Computed values

## ReBe2 in P63/mmc
GGA-PBE results
ΔEf: -0.37 eV atom⁻¹

## YB3C in P4/mbm
r²SCAN results
ΔEf: -0.40 eV atom⁻¹

## Sr2EuGa6 in P6/mmm
r²SCAN results
ΔEf: -0.61 eV atom⁻¹

## RhPS in R3
GGA-PBE results
ΔEf: -0.75 eV atom⁻¹

## BaCa3Se4 in P6_3/mmc
GGA-PBE results
ΔEf: -2.01 eV atom⁻¹

## La2YC6 in C2/m
r²SCAN results
ΔEf: -0.33 eV atom⁻¹

## BaLaSbO in P4/nmm
r2SCAN+rVV10 results
ΔEf: -2.31 eV atom⁻¹

## In2Th3I12Cl2 in C2, non-spin-polarized
r2SCAN+rVV10 results
ΔEf: -1.28 eV atom⁻¹

## ZnBe2O3 in Cc
r2SCANh results
ΔEf: -2.49 eV atom⁻¹

## Lu4Zr3O12 in P-1
r²SCAN results
ΔEf: -3.82 eV atom⁻¹

## Fe4Pd3H3 in R3
r²SCAN results
ΔEf: 0.03 eV atom⁻¹

## BaEu2PdO5 in P4/mbm
r²SCAN results
ΔEf: -2.56 eV atom⁻¹